Simulation summary

[HSE06-D3//r2SCAN+rVV10] NH₂ on the clean SrO-terminated tetragonal SrTiO₃(001) surface, molecular adsorption, coverage 0.83 nm⁻² (remark: not checked against measurements; the real surface's reconstruction is left out): E_slab+ads − E_slab − E_ads,free = -0.62 eV
[rev-vdW-DF2//r2SCAN+rVV10] ZnEt2 adsorbed on bare Ge(111), with adatoms and rest atoms (2×2), molecular adsorption, coverage 0.60 nm⁻² (remark: the same calculation in r2SCAN+rVV10 missed its lab check; at best metastable, as a reacted form is lower in r2SCAN+rVV10): E_slab+ads − E_slab − E_ads,free = -0.55 eV
[RPBE] PH3 adsorbed on bare Ag(111), coverage 0.87 per nm², intact (remark: the same calculation in r2SCAN+rVV10 missed its lab check): E_slab+ads − E_slab − E_ads,free = -0.06 eV
[rev-vdW-DF2//r2SCAN+rVV10] CoCp(CO)2 adsorbed on bare hexagonal La2O3(0001), molecular adsorption, coverage 0.83 nm⁻² (remark: not checked against measurements): E_slab+ads − E_slab − E_ads,free = -0.83 eV
[RPBE//rev-vdW-DF2] CO* on Ir(100) (remark: the same calculation in rev-vdW-DF2 missed its lab check): chemisorption or physisorption energy (negative if bound) = -1.87 eV, formation energy relative to CH₄(g), H₂O(g) and H₂(g) = 0.84 eV
[vdW-DF2] NiCp2 adsorbed on bare RuAl(110), molecular adsorption, coverage 1.00 nm⁻² (remark: the same calculation in r2SCAN+rVV10 missed its lab check; partly dissociated, with a bond stretched by over 18%): E_slab+ads − E_slab − E_ads,free = -1.88 eV
[ωB97M-V//r2SCAN+rVV10] BCl3 adsorbed on bare GaP(110), coverage 0.80 per nm², intact (remark: the same calculation in r2SCAN+rVV10 missed its lab check): E_slab+ads − E_slab − E_ads,free = -1.46 eV
[RPBE-D3//r2SCAN+rVV10] Ta(NtBu)(NEt2)3 adsorbed on bare GaAs(110), molecular adsorption, coverage 0.55 nm⁻² (remark: the same calculation in r2SCAN+rVV10 missed its lab check): E_slab+ads − E_slab − E_ads,free = -1.05 eV
[rev-vdW-DF2//r2SCAN+rVV10] O₂ adsorbed on GaN(0001) with 3/4 ML Cl (three Cl per four top Ga atoms), molecular adsorption, coverage 0.95 nm⁻² (remark: not checked against measurements; the slab has an unscreened polarization field): E_slab+ads − E_slab − E_ads,free = -0.08 eV
[rev-vdW-DF2] SiHCl₃/CO-covered tetragonal WSi₂(112) (Si-terminated, 9.6 CO/nm²), A = 1.24 nm² (remark: this method missed its lab check on clean surfaces; the surface itself rearranges; the layer rearranges into a lower form than its reference; the layer has a lower arrangement that the search missed; the search may have missed a lower arrangement of the layer; may include a further rebuilding of the surface; the layer is metastable): chemisorption or physisorption energy (negative if bound) = -0.42 eV, coverage-induced change in adsorption energy from the clean surface (positive if weaker) = -0.02 eV
[r2SCAN+rVV10//rev-vdW-DF2] Si-terminated tetragonal MoSi₂(112) with 1.8 C₆H₆ per nm² preadsorbed plus adsorbed atomic Cl, A = 1.65 nm² (remark: the same calculation in rev-vdW-DF2 missed its lab check on clean surfaces; an adsorbed state may be short-lived): chemisorption or physisorption energy (negative if bound) = -3.73 eV
[optB88-vdW//rev-vdW-DF2] Si3H8 adsorbed on Si-terminated NbSi2(10-12) precovered with 13.7 Si per nm², 1.53 nm² cell (remark: the same calculation in rev-vdW-DF2 missed its lab check on clean surfaces; the layer has a lower arrangement that the search missed): chemisorption or physisorption energy (negative if bound) = -0.71 eV
[r2SCAN+rVV10//rev-vdW-DF2] CH₃OH adsorbed on Ru(0001) with a precoverage of 5.9 CH₃ nm⁻², A = 1.02 nm² (remark: the same calculation in rev-vdW-DF2 missed its lab check on clean surfaces): chemisorption or physisorption energy (negative if bound) = -0.57 eV, coverage-induced change in adsorption energy from the clean surface (positive if weaker) = 0.34 eV
[r2SCAN+rVV10//rev-vdW-DF2] Al(C2H5)3 adsorbed on Al/Ni-terminated NiAl(110) precovered with 1.2 acac per nm², 1.64 nm² cell, acac: acetylacetonate (remark: the same calculation in rev-vdW-DF2 missed its lab check on clean surfaces): chemisorption or physisorption energy (negative if bound) = -1.38 eV
[RPBE//rev-vdW-DF2] Ti(CH3)Cl3 adsorbed on Al-terminated Al3Ti(110) precovered with 10.7 C per nm², 1.4 nm² cell (remark: the same calculation in rev-vdW-DF2 missed its lab check on clean surfaces; the surface itself rearranges; the layer rearranges into a lower form than its reference; an adsorbed state may be short-lived; it may split as it lands; may include a further rebuilding of the surface): chemisorption or physisorption energy (negative if bound) = -2.49 eV, coverage-induced change in adsorption energy from the clean surface (positive if weaker) = -1.58 eV
[ωB97M-V//r2SCAN+rVV10] hexafluorobutadiene adsorbed on hydroxylated β-Ga2O3(010), with 5.8 terminal OH and 5.8 bridging OH per nm², molecular adsorption, coverage 0.73 nm⁻² (remark: not checked against measurements): E_slab+ads − E_slab − E_ads,free = -0.67 eV